{"compound": "Zr2Co3Ga", "space_group": "P63/mmc", "method": "PBEsol", "net spin moment [μ_B/atom]": 0.00}
{"compound": "Ac₃Ge₂C₁₂", "space_group": "P3̄m1", "method": "r2SCAN+rVV10", "net spin moment [μ_B/atom]": 0.00}
{"compound": "ZrY₂Ca₂KSb₂Te₂Br", "space_group": "P4/nmm", "method": "LDA", "net spin moment [μ_B/atom]": 0.00}
{"compound": "Ba4MnCu4Al", "space_group": "P21/m", "method": "r2SCAN+rVV10", "net spin moment [μ_B/atom]": 0.00}
{"compound": "Pd₆K₂B₃", "space_group": "P3̄", "method": "r²SCAN", "net spin moment [μ_B/atom]": 0.00}
{"compound": "Al₂GeS", "space_group": "I4̄2d", "method": "HSE06", "net spin moment [μ_B/atom]": 0.00}
{"compound": "InNb₈Ta₈Se₆S", "space_group": "P4mm", "method": "optB88-vdW", "net spin moment [μ_B/atom]": 0.00}
{"compound": "Rh₃SrO₆", "space_group": "Pnma", "method": "r²SCAN", "remark": "the magnetic order is undecided", "net spin moment [μ_B/atom]": 0.01}
{"compound": "FeCr2N3", "space_group": "C2/m", "method": "r²SCAN", "net spin moment [μ_B/atom]": 0.00}
{"compound": "Re₂AuPdN₄", "space_group": "Pm", "method": "r²SCAN", "net spin moment [μ_B/atom]": 0.00}
{"compound": "Ge₄₀Sb₇", "space_group": "P31m", "method": "r2SCAN+rVV10", "net spin moment [μ_B/atom]": 0.00}
{"compound": "TaBa₄N₄", "space_group": "C2/c", "method": "r²SCAN", "remark": "the magnetic order is undecided", "net spin moment [μ_B/atom]": 0.11}
{"compound": "GaCuGe₂P₄", "space_group": "I4̄2m", "method": "HSE06+D3", "net spin moment [μ_B/atom]": 0.00}
{"compound": "CeHf2N4", "space_group": "Pnma", "method": "r²SCAN", "net spin moment [μ_B/atom]": 0.00}
{"compound": "WGa2", "space_group": "Cmcm", "method": "r²SCAN", "net spin moment [μ_B/atom]": 0.00}
{"compound": "Mg2Hg8SeS9", "space_group": "P-4", "method": "r2SCAN+rVV10", "net spin moment [μ_B/atom]": 0.00}
{"compound": "triclinic cupric tungstate", "method": "r2SCAN+U", "net spin moment [μ_B/atom]": 0.00}
{"compound": "FeCoSi2", "space_group": "P21", "method": "r²SCAN", "net spin moment [μ_B/atom]": 0.26}
{"compound": "MgBeC", "space_group": "P63/mmc", "method": "r²SCAN", "net spin moment [μ_B/atom]": 0.00}
{"compound": "Na3Dy4Cu24AuO32", "space_group": "Im-3", "method": "r2SCAN+U", "remark": "4f moments left out", "net spin moment [μ_B/atom]": 0.00}
{"compound": "La₂CaSb₂Te₃", "space_group": "P4/nmm", "method": "r2SCAN+rVV10", "net spin moment [μ_B/atom]": 0.00}
{"compound": "Mo₄ZrHf₁₂Sc₇N₂₄", "space_group": "C2", "method": "r²SCAN", "net spin moment [μ_B/atom]": 0.00}
{"compound": "LiCrV4O12", "space_group": "C2/c", "method": "r2SCAN+U", "remark": "the magnetic order is undecided", "net spin moment [μ_B/atom]": 0.17}
{"compound": "Nb₁₃Yb₆C₁₈", "space_group": "R3̄", "method": "r²SCAN", "net spin moment [μ_B/atom]": 0.00}
{"compound": "ordered InTe₀.₂₅Se₀.₇₅", "space_group": "R3m", "method": "r2SCAN+rVV10", "net spin moment [μ_B/atom]": 0.00}
{"compound": "Ac₂KTe₃", "space_group": "P6₃/mmc", "method": "r2SCAN+rVV10", "net spin moment [μ_B/atom]": 0.00}
{"compound": "KPd3GeSi", "space_group": "P-6m2", "method": "r²SCAN", "net spin moment [μ_B/atom]": 0.00}
{"compound": "SiC", "space_group": "I4cm", "method": "HSE06", "net spin moment [μ_B/atom]": 0.00}
{"compound": "Y3SiTe2", "space_group": "I4/mmm", "method": "r2SCAN+rVV10", "net spin moment [μ_B/atom]": 0.00}
{"compound": "VAgTeO₅", "space_group": "P2₁/c", "method": "r2SCAN+rVV10", "net spin moment [μ_B/atom]": 0.00}
{"compound": "ThB₂O₅", "space_group": "I4̄2d", "method": "HSE06", "net spin moment [μ_B/atom]": 0.00}
{"compound": "AuPdO₂", "space_group": "Pmmm", "method": "r²SCAN", "net spin moment [μ_B/atom]": 0.00}